DFT-PBE gives orthorhombic TiTa2Ge2Si4 (space group C222) a DOS near E_F (about ±0.2 eV) of 0.252 states/eV per atom.